Computed values

Calculations on the reaction ScI3* → ScI2* + I* on Al/Sc-terminated Al3Sc(111) precovered with 3.4 CH3CH(CH2)CH3 per nm² (1.16 nm² cell) with harmonic transition-state theory on RPBE//rev-vdW-DF2 (remark: the layer rearranges into a higher form than its reference, and a lower one may exist; the barrier may be too high, as the path starts above the reactants' lowest state; the saddle has no imaginary mode on a rigid slab; may be too fast, as any rise to the separated fragments isn't counted; the reactant is unbound in this method, so this means little) yield a log10 of the forward rate constant in s⁻¹ (200 °C) of 10.3, a log10 of the forward rate constant in s⁻¹ (300 °C) of 10.6 and a log10 of the forward rate constant in s⁻¹ (400 °C) of 10.9.
With HSE06 on r2SCAN+rVV10 geometries, we obtain for polar orthorhombic (Pca21) HfO₂ with Sn on 6.25% of the cation sites (epitaxially strained to the (111) plane of the polar phase at +2% biaxial strain, in its own lowest-energy orientation, single Hf₃₀Sn₂O₆₄ SQS) (remark: not checked against measurements) a calculated band gap (counting any defect levels) of 5.58 eV.